| Crystal | System | Theory | Remark | ²H QCC (C_Q) [MHz] | EFG tensor asymmetry |
|---|---|---|---|---|---|
| low-density non-crystalline InGaZnO4 (mass density 4.75 g/cm³) | H atom (neighbours Ga at 1.58 Å (which has 3 O), Zn at 1.96 Å (3 O); nearest O at 2.79 and 2.85 Å) at an O vacancy holding one H (charge -1; as H on metal; the missing O was bonded to 1 In, 1 Ga and 1 Zn; nearest metals Zn at 1.6 Å, Ga at 2.0 Å, In at 2.5 Å, Ga at 3.2 Å and Zn at 3.7 Å) | LAK on r2SCAN geometries | such values missed their lab check, which had only other elements; a learned potential made the glass; metals trap two of the electrons, and in HSE06 such forms are almost never as stable as charge +1 | 0.087 | 0.08 |